Formula  Space group  Case  Theory  Remark  Result
Al₄P₂AsSb  Pmm2  -  PBE  -  hole effective mass (harmonic mean over directions) 0.372 m_e
Mg2ZrSnO6  P4/mmm  -  SCAN  doubtful  hole effective mass (harmonic mean over directions) 1.599 m_e
Sn₃GeS₈  P2/m  -  PBE+D3  -  hole effective mass (harmonic mean over directions) 0.833 m_e
Zn₃S₂Se  Cm  -2.4% uniaxial strain along [100]  PBEsol  -  hole effective mass (harmonic mean over directions) 0.359 m_e; energy difference ΔE with respect to the unstrained lattice 3.386 meV per atom; tension-positive uniaxial stress -2.127 GPa
TiZrSr₂O₆  P4/mmm  -  WC  doubtful  hole effective mass (harmonic mean over directions) 1.262 m_e
Al₄Se₃S  P3m1  on the lattice of Ga4Se3S  PBE+D3(BJ)  -  hole effective mass (harmonic mean over directions) 0.413 m_e
Pb2In2O5  Ima2  -  PBEsol+D3(BJ)  -  hole effective mass (harmonic mean over directions) 0.996 m_e
Al₅InP₆  Cm  on the lattice of GaAl5P6  PBE+D3(BJ)  -  hole effective mass (harmonic mean over directions) 0.428 m_e
Si₅GeN₈  Cc  +2% biaxial strain in the (001) plane  GFN1-xTB (tight binding)  doubtful  hole effective mass (harmonic mean over directions) 2.464 m_e
SnHfSr₂O₆  I4/m  -  PBEsol  doubtful  hole effective mass (harmonic mean over directions) 2.163 m_e
ZrHfO₄  Pc  -0.5% uniaxial strain along [001]  PBE  -  hole effective mass (harmonic mean over directions) 1.786 m_e; energy difference ΔE with respect to the unstrained lattice 0.302 meV per atom; tension-positive uniaxial stress -1.417 GPa
AlScO₃  P6₃/mmc  -  mBJ  -  hole effective mass (harmonic mean over directions) 1.281 m_e
α-AlLiO₂  R3̄m  -  PBE+D3(BJ)  -  hole effective mass (harmonic mean over directions) 1.812 m_e
Pb2ZrTiO6  R3m  -  r2SCAN  -  hole effective mass (harmonic mean over directions) 0.666 m_e
AlInO₃  R32  -2.25% biaxial strain in the (11-20) plane  PBEsol  doubtful  hole effective mass (harmonic mean over directions) 1.265 m_e
Hf₂SrBaO₆  P4/mmm  at 5 GPa  LDA  doubtful  hole effective mass (harmonic mean over directions) 1.148 m_e
GaInSc₄N₆  Pm  -  PW91  doubtful  hole effective mass (harmonic mean over directions) 0.590 m_e
Cr₂AgK₃O₈  P3̄m1  -  PBE  doubtful  hole effective mass (harmonic mean over directions) 4.746 m_e
GaIn₅Se₆  -  two-dimensional structure  GLLB-SC  doubtful  hole effective mass (harmonic mean over directions) 4.348 m_e
AlGaCu₂O₄  P3̄m1  -  LDA  doubtful  hole effective mass (harmonic mean over directions) 2.137 m_e
Zn6SSe5  R3  -  PBEsol  -  hole effective mass (harmonic mean over directions) 0.290 m_e; G_Hill 29.03 GPa; aggregate Young's modulus Y (VRH) 76.06 GPa; C11 107.7 GPa; C12 50.94 GPa
ZrO₂  P4₂/nmc  -4.5% biaxial strain in the (100) plane, other dimensions held  LDA  doubtful  hole effective mass (harmonic mean over directions) 1.025 m_e
cubic spinel Ge₃N₄  -  +1% uniaxial strain along [110]  PBE  doubtful  hole effective mass (harmonic mean over directions) 0.789 m_e
Li₂NaF₃  I4/mmm  -  PBE  doubtful  hole effective mass (harmonic mean over directions) 2.362 m_e
GeSnBr2I2  R3m  +2.4% uniaxial strain along [1-100]  PBE  doubtful  hole effective mass (harmonic mean over directions) 2.369 m_e
Zn₈S₂Se₃Te₃  Pm  -3% biaxial strain in the (001) plane  PBE  -  hole effective mass (harmonic mean over directions) 0.239 m_e; energy difference ΔE with respect to the unstrained lattice 16.78 meV per atom; mean in-plane stress (negative in compression) -3.648 GPa
KScBr4  Cmmm  +4.5% shear strain between [001] and [100]  LDA  -  hole effective mass (harmonic mean over directions) 2.035 m_e; energy difference ΔE with respect to the unstrained lattice 4.409 meV per atom; shear stress 0.975 GPa
wurtzite-derived MgGeN₂  -  -2.25% biaxial strain in the (001) plane  TPSS  -  hole effective mass (harmonic mean over directions) 0.603 m_e
GaInN₂  Cm  -  PBEsol  -  hole effective mass (harmonic mean over directions) 0.221 m_e
CdZn4Se5  I-4m2  +0.75% shear strain between [110] and [001]  PBE  -  hole effective mass (harmonic mean over directions) 0.205 m_e; energy difference ΔE with respect to the unstrained lattice 0.142 meV per atom; shear stress 0.240 GPa
Al₃ScN₄  C2/m  on the lattice of GaAl3N4  PBEsol  -  hole effective mass (harmonic mean over directions) 0.466 m_e
Sn₃SiO₈  Cmmm  -  PBE  -  hole effective mass (harmonic mean over directions) 1.582 m_e